Task: estimate the r²SCAN result for Sr2Ti3Nb4O18 (P21/c).
Answer: volume 12.3 Å³/atom

Task: estimate the r²SCAN result for Mg2ZnSb2 (P3m1).
Answer: volume 24.7 Å³/atom

Task: estimate the HSE result for KNbWO6 (Ima2).
Answer: calculated band gap 4.67 eV

Q: What does HSE give for RbHg(NO3)Br2 (P63/mmc)?
A: The calculated band gap is 4.24 eV.